DFT results

With PBEsol, we obtain for a 3-atom Bi cluster on the hydroxylated m-HfO₂ (1̄11) surface, with terminal and bridging OH coverages of 2.3 and 2.3 nm⁻² (unreacted on the surface) (remark: the same calculation in r2SCAN+rVV10 missed its lab check) an E(heaped or upright) − E(flat-lying) of -0.02 eV.
Calculations on a 4-atom Fe cluster on α-cristobalite SiO2(101) with 4.9 F per nm² (unreacted with the surface) with rev-vdW-DF2 (remark: the same calculation in r2SCAN+rVV10 missed its lab check; rests on an intact structure that is metastable against reacting with the surface) yield an E(heaped or upright) − E(flat-lying) of -1.19 eV.